ZrNiSi (P4/nmm), (001) surface, 19.0 Å film
functional: GGA-PBEsol
electronic density of states near the Fermi level (within about 0.2 eV): 0.568 states/eV per atom

SnAt2, aluminum on the tin site in a sheet, 1 in 12
functional: SOGGA
electron affinity χ: 4.1 eV

Cd3ZnSSe3 (Pm, monoclinic), neutral zinc vacancy, 32-atom cell, from the pure elements
functional: r²SCAN+D4
remark: doubtful: it includes the strain energy of another functional's geometry
formation energy: 3.9 eV

Ba6Pd2Zn (P-31m, trigonal), (11-20) surface plane, 7.9 Å film
functional: r²SCAN
vacuum work function: 2.2 eV

Mg2Ga2S2Se3 (P-3m1, trigonal), freestanding sheet, 2 layers
functional: LDA
VBM depth below vacuum: 5.1 eV

Ge2As2Te5 (P-3m1), Be substituting for As, 1 in 8
functional: HSE
theoretical largest gap near E_F: 0.426 eV
theoretical HOMO-LUMO gap: 0.000 eV

Hf2CoCu3Al2 (P3m1, trigonal), neutral hafnium vacancy (8-fold site), 32-atom cell
functional: r²SCAN
electronic density of states near the Fermi level (within about 0.4 eV): 0.508 states/eV per atom

YAu2Ga2 (I4/mmm, tetragonal), (100) surface plane, 7.9 Å film
functional: optB86b-vdW
remark: doubtful: it includes the strain energy of another functional's geometry
surface formation energy: 1.2 J m-2

W3P2N (R32)
functional: GGA-PBEsol
B_0: 284 GPa

Co2NiRu5Ge2Si6 (P1, triclinic)
functional: GGA-PBEsol
average distance from Ru to its 13 nearest neighbors: 2.663 Å

cubic perovskite BaZrO3
functional: HSE
theoretical largest gap near E_F: 4.703 eV
theoretical HOMO-LUMO gap: 4.703 eV
experiment: band gap = 5.3 eV (cubic perovskite)

Fe2Ge (I4/mmm, tetragonal), (110) surface plane, 10.8 Å film
functional: MACE-MPA-0 (machine-learned potential)
surface formation energy: 1.2 J m-2

V3B4 (Immm, orthorhombic), (010) surface plane, 4.5 Å film
functional: LDA
electronic density of states near the Fermi level (within about 0.2 eV): 0.909 states/eV per atom

NbSnS2Se2 (P-3m1, trigonal), bismuth on the tin site, 1 in 4
functional: SevenNet-0 (machine-learned potential)
remark: doubtful: it includes the strain energy of another functional's geometry
substitutional energy: 1.0 eV

SrInAlGe2 (P3m1, trigonal), (11-20) surface plane, 8.7 Å film
functional: HSE
theoretical lowest direct band-gap energy E_dir: 0.404 eV

HfSnS2Te2 (P3m1, trigonal), neutral tellurium vacancy (site 2 of 4), 36-atom cell
functional: r²SCAN+D3(BJ)
electronic density of states near the Fermi level (within about 0.4 eV): 0.368 states/eV per atom

SnAs (P63/mmc, hexagonal), (10-10) surface plane, 10.3 Å film
functional: r²SCAN
vacuum work function: 4.9 eV

YSc8 (I4/mmm, tetragonal), (110) surface plane, 20.7 Å film
functional: WC
electronic density of states near the Fermi level (within about 0.2 eV): 2.148 states/eV per atom

TiSn2S6 (R-3), sheet, 1 layer
functional: HSE06+D3
⟨d_NN⟩: 2.478 Å
vertical height h between the lowest and highest atoms: 2.859 Å
a-axis lattice constant: 6.217 Å

ordered PbS0.25Se0.75 (C2/m, monoclinic), (010) surface plane, 6.4 Å film
functional: HISS
electron affinity χ: 4.3 eV

Sc3InS (R-3m, rhombohedral), bismuth on the indium site, 1 in 7
functional: vdW-DF3-opt1
remark: doubtful: it includes the strain energy of another functional's geometry
substitutional energy: 0.2 eV

Ga2AlB2P5 (Cm, monoclinic)
functional: r²SCAN+D4
conduction-band effective mass: 0.35 m0

Sc3Cu2Zn (P4/mmm)
functional: PET-OMat-S (machine-learned potential)
arithmetic mean of the Voigt and Reuss shear moduli: 39.49 GPa
Young's modulus (Voigt–Reuss–Hill average): 101.6 GPa
c11: 117.2 GPa
c12: 61.63 GPa
c13: 62.07 GPa
c33: 109.6 GPa

BaMg5Au2 (Immm, orthorhombic), calcium on the magnesium site (2-fold site), 1 in 20
functional: GGA-PBEsol
substitutional energy: 0.1 eV

YRh2GaSi (P4/nmm, tetragonal)
functional: r²SCAN+SOC
electronic density of states near the Fermi level (within about 0.4 eV): 0.542 states/eV per atom

ordered Ge0.75Si0.25 (Pmm2, orthorhombic), phosphorus on the germanium site (next to 4 Ge), 1 in 24
functional: r²SCAN
a-axis lattice constant: 3.951 Å
lattice parameter b: 6.516 Å
c-axis lattice parameter: 6.827 Å
average distance from the impurity site to the 4 nearest atoms: 2.413 Å
relative change in mean atomic volume: -0.311 %

Li2PdTeO6 (R3, rhombohedral), antimony on the tellurium site, 1 in 4
functional: WC
theoretical largest gap near E_F: 1.723 eV
theoretical HOMO-LUMO gap: 0.000 eV

2H-SnS2 (P-3m1, trigonal), arsenic on the sulfur site, 1 in 18
functional: LDA
remark: doubtful: it includes the strain energy of another functional's geometry
substitutional energy: 2.0 eV

InAl3As2Sb2 (Cm, monoclinic), gallium on the indium site, 1 in 4
functional: GW (G0W0 from r²SCAN)
theoretical largest gap near E_F: 1.319 eV
theoretical HOMO-LUMO gap: 1.319 eV

Ti5Se4 (I4/m, tetragonal), silicon on the titanium site (12-fold site), 1 in 15
functional: HSE
electronic density of states near the Fermi level (within about 0.4 eV): 0.445 states/eV per atom

LuNiAl2 (Cmcm, orthorhombic), (001) surface plane, 13.5 Å film
functional: r²SCAN
electronic density of states near the Fermi level (within about 0.2 eV): 0.486 states/eV per atom

DyOF (R-3m, rhombohedral), (0001) surface plane, 12.6 Å film
functional: GGA-PBEsol
magnetic moment per atom: 1.7 Bohr magnetons per atom